Computed values

AsScV in No. 62 by r²SCAN -> size of the V NMR quadrupolar coupling C<sub>Q</sub> 3.06 MHz, highest ν<sub>NQR</sub>(V) 0.654 MHz, zz component of the As electric-field-gradient tensor in its principal axis system -1.88 ×10²¹ V/m², η of the EFG at As 0.07, size of the As NMR quadrupolar coupling C<sub>Q</sub> 14.1 MHz, highest ν<sub>NQR</sub>(As) 7.06 MHz
Ca2IrGa3 in R-3m by r²SCAN -> size of the Ga NMR quadrupolar coupling C<sub>Q</sub> 31.9 MHz, highest ν<sub>NQR</sub>(Ga) 16.1 MHz
F<sub>4</sub>MgSr in No. 36 by r²SCAN -> size of the Mg NMR quadrupolar coupling C<sub>Q</sub> 0.810 MHz, highest ν<sub>NQR</sub>(Mg) 0.240 MHz
AlMg<sub>2</sub>Pd<sub>2</sub> in No. 71 by r²SCAN -> size of the Pd NMR quadrupolar coupling C<sub>Q</sub> 189 MHz, highest ν<sub>NQR</sub>(Pd) 56.3 MHz, zz component of the Al electric-field-gradient tensor in its principal axis system 4.75 ×10²¹ V/m², η of the EFG at Al 0.62, size of the Al NMR quadrupolar coupling C<sub>Q</sub> 16.8 MHz, highest ν<sub>NQR</sub>(Al) 4.74 MHz
CoCuPdZr<sub>2</sub> in No. 11 by r²SCAN -> size of the Pd NMR quadrupolar coupling C<sub>Q</sub> 140 MHz, highest ν<sub>NQR</sub>(Pd) 41.1 MHz, zz component of the Cu electric-field-gradient tensor in its principal axis system -2.47 ×10²¹ V/m², η of the EFG at Cu 0.21, size of the Cu NMR quadrupolar coupling C<sub>Q</sub> 13.2 MHz, highest ν<sub>NQR</sub>(Cu) 6.63 MHz
NiSe<sub>6</sub>Ta<sub>2</sub> in No. 12 by r²SCAN+rVV10 -> size of the Ta NMR quadrupolar coupling C<sub>Q</sub> 698 MHz, highest ν<sub>NQR</sub>(Ta) 137 MHz
RbRuF5 in C2/c by r²SCAN -> size of the Ru NMR quadrupolar coupling C<sub>Q</sub> 215 MHz, highest ν<sub>NQR</sub>(Ru) 61.2 MHz
RbS<sub>2</sub>SeTi in No. 2 by r²SCAN+rVV10 -> size of the Ti NMR quadrupolar coupling C<sub>Q</sub> 18.4 MHz, highest ν<sub>NQR</sub>(Ti) 3.79 MHz, zz component of the Se electric-field-gradient tensor in its principal axis system 49.8 ×10²¹ V/m², η of the EFG at Se 0.23
Cs<sub>2</sub>GdS<sub>4</sub>Y in No. 164 by r²SCAN+rVV10 -> size of the Gd NMR quadrupolar coupling C<sub>Q</sub> 151 MHz, highest ν<sub>NQR</sub>(Gd) 75.4 MHz, zz component of the Y electric-field-gradient tensor in its principal axis system 2.61 ×10²¹ V/m², η of the EFG at Y 0.00
Ca<sub>2</sub>K<sub>2</sub>NpO<sub>6</sub> in No. 12 by r²SCAN+U -> size of the Ca NMR quadrupolar coupling C<sub>Q</sub> 3.29 MHz, highest ν<sub>NQR</sub>(Ca) 0.705 MHz
CoFe<sub>14</sub>Zn in No. 65 by r²SCAN -> size of the Zn NMR quadrupolar coupling C<sub>Q</sub> 3.29 MHz, highest ν<sub>NQR</sub>(Zn) 0.964 MHz
Br<sub>2</sub>Cs<sub>2</sub>I<sub>2</sub>Zn in No. 40 by r²SCAN+rVV10 -> size of the I NMR quadrupolar coupling C<sub>Q</sub> 536 MHz, highest ν<sub>NQR</sub>(I) 161 MHz
VNi9In2 in P4/mmm by r²SCAN -> size of the In NMR quadrupolar coupling C<sub>Q</sub> 11.8 MHz, highest ν<sub>NQR</sub>(In) 1.96 MHz
Bi<sub>2</sub>Pd<sub>3</sub>Sr<sub>2</sub> in No. 12 by r²SCAN+rVV10 -> size of the Bi NMR quadrupolar coupling C<sub>Q</sub> 444 MHz, highest ν<sub>NQR</sub>(Bi) 71.7 MHz
CoGaNb in No. 189 by r²SCAN -> size of the Ga NMR quadrupolar coupling C<sub>Q</sub> 23.7 MHz, highest ν<sub>NQR</sub>(Ga) 12.0 MHz
CoF<sub>4</sub>Zn in No. 14 by r²SCAN+U -> size of the Co NMR quadrupolar coupling C<sub>Q</sub> 98.9 MHz, highest ν<sub>NQR</sub>(Co) 21.2 MHz